Computed values

GaFeIr2 in P4/mmm, tetragonal by DFT-r2SCAN → unscreened Drude plasma energy 4.95 eV, minimum unscreened plasma energy over polarizations 4.03 eV, lowest plasmon energy 20.74 eV, percentage of solar radiation absorbed by an opaque slab 47 %, daylight transmittance of a 10 nm film 18 %, energy width ΔE of the hyperbolic window 0.00 eV
InCo2Gd in Pmma, orthorhombic by DFT-r2SCAN → net magnetic moment μ 0.00 μB per atom
Sn2CuRh2 in Pmma, orthorhombic by DFT-r2SCAN → calculated band gap 0.00 eV
Tl4TiS4 in P21/c by r2SCAN+rVV10 shifted to the HSE06 gap → RI (long-wavelength limit) 2.72, ion-clamped dielectric constant 7.40, refractive index at 589 nm 3.00, long-wavelength birefringence 0.109, double refraction for 589 nm light 0.146, reciprocal dispersive power 7.3
Al2CuNi3Ti2 in P3m1, trigonal by DFT-r2SCAN (remark: metallic, and in good metals electrons carry most of the heat) → bulk-to-shear modulus ratio 2.11, longitudinal wave speed c_L 6.61 km s⁻¹, transverse sound velocity 3.56 km s⁻¹, Debye sound velocity v_D 3.97 km s⁻¹, Debye characteristic temperature 500 K, amorphous limit of the lattice thermal conductivity 1.4 W/m·K
Ag3YLa in Cmcm, orthorhombic by DFT-r2SCAN → distance between nearest silver atoms 2.74 angstrom, distance between the nearest yttrium and silver atoms 3.05 angstrom, distance between the nearest lanthanum and silver atoms 3.29 angstrom
V2Si2O7 in P-1, triclinic by r2SCAN+U → elastic modulus c11 282 GPa, elastic modulus c12 152 GPa, elastic modulus c13 120 GPa, elastic modulus c22 309 GPa, elastic modulus c23 120 GPa, elastic modulus c33 244 GPa
Sr4NF5 in Immm by DFT-r2SCAN → m_h* (∥ a) 2.0 m₀
La2CaSbN in P4/mmm, tetragonal by r2SCAN+rVV10 → DOS(E_F) 0.62 per eV per atom
TcMnCl6 in C2, monoclinic by r2SCAN+U+rVV10 → modulus of the technetium nuclear quadrupole coupling e²Qq/h 1.93 MHz, position of the highest-frequency peak in the technetium NQR spectrum 0.316 MHz
Au8AgGe2 in C2/m, monoclinic by DFT-r2SCAN → distance between the nearest gold and germanium atoms 2.53 angstrom, distance between the nearest silver and gold atoms 2.88 angstrom
AlCu4Sr2Ge3 in P-4m2, tetragonal by DFT-r2SCAN → reflectance trough wavelength 440 nm, reflectivity at the dip 32 %